Rh7Nb3 in Cmmm by DFT (r2SCAN) => calculated density 11.25 g/cc, energy above the convex hull of competing phases -10 meV/atom, energy of cohesion 6.30 eV per atom, total density of states (TDOS) at E_F 0.54 per eV per atom
ZnBa2O3 in C2/c by r²SCAN+rVV10 => calculated density 6.26 g/cc, energy above the convex hull of competing phases -32 meV/atom, energy of cohesion 4.97 eV per atom
ScMn2Pd9 in P4/mmm by DFT (r2SCAN) => calculated density 10.16 g/cc, energy above the convex hull of competing phases 5 meV/atom, energy of cohesion 4.47 eV per atom, total density of states (TDOS) at E_F 0.71 per eV per atom
GaScO3 in P6_3cm by r²SCAN+rVV10 => calculated density 5.01 g/cc, energy above the convex hull of competing phases -4 meV/atom, energy of cohesion 6.19 eV per atom